Calculations on a surface Si atom (bonded to 3 O, and to F of the adsorbate; 1.5 Å below the adsorbate-free surface's top heavy atom) beside reacted WF6 (split into F5W (on O) and F (on Si)) on dried amorphous SiO2, with strained, exposed Si and 1.4 free OH per nm² (coverage 0.69 per nm²) with r²SCAN+rVV10 (remark: one small patch, and a learned potential made the glass; the surface is metastable, as it has a lower form; other products may be lower) yield a shortest Si–O bond of 1.61 Å, a maximum Si–O bond length of 1.62 Å and a r(Si_surf–F_ads) of 1.57 Å.